Simulation summary

Within DFT (PBEsol), BaSr2MgTe4 (Cmmm) is found to have a hole effective mass mh* harmonically averaged over directions of 0.323 m₀, a shear modulus (VRH average) of 20.22 GPa, a VRH-averaged elastic modulus E of 51.39 GPa, a Poisson's ratio (Hill) of 0.271 and a polycrystalline P-wave velocity of 3.566 km/s.
MgAgAs-type ErPdSb was studied in DFT (PBEsol), where its heat of formation equals -1.1 eV/atom.
strontium metavanadate (SrV2O6) (C2/m) was studied in GAM (remark: without LO-TO splitting), where its highest optical phonon frequency at Γ equals 949 cm^-1.
Within DFT (LDA), In4GaAsSb4 (Imm2) (+1.2% (001) biaxial strain) is found to have a strain energy of 1.886 meV per atom and a ⟨σ∥⟩ (tension positive) of 0.793 GPa.
Within DFT (r2SCAN), anhydrite (CaSO4) (Cmcm) (-1.6% uniaxial strain along [100]) is found to have a strain energy of 1.385 meV per atom and an axial stress under uniaxial loading (tensile positive) of -2.239 GPa.
Within vdW-DF3-opt2, Ga5PAs3Sb (R3m) is found to have a volume of 24 A^3/atom.
Within DFT (PBEsol), Ti5Ga (Cmmm) is found to have a bulk modulus K of 122 GPa.
Ti2Nb2Ru (R-3m) was studied in r2SCAN+rVV10, where its calculated band gap equals 0.0 eV.
Within PET-MAD-S 1.6 (machine-learned potential), BaAu2GaIn (F222) is found to have a volume of 25 A^3/atom.
Sr2OIBr (Ima2) (+1.5% (100) biaxial strain) was studied in DFT (r2SCAN), where its a equals 6.317 Å, its b lattice parameter equals 12.69 Å, its c-axis length equals 7.706 Å, its ρ equals 4.279 g/cm3, its average nearest-neighbor distance ⟨dNN⟩ equals 2.738 Å and its minimum first-shell distance around Br equals 3.177 Å.
Within DFT (r2SCAN), Rh4Au (I4/m) is found to have a near-Fermi-level density of states (DOS, window half-width ≈ 0.4 eV) of 1.426 states/eV per atom and a highest Γ-point phonon frequency of the simulation cell of 222.6 cm^-1.
Ti4TaV3Mn2 (Amm2) was studied in DFT (PBEsol), where its volume equals 14 A^3/atom.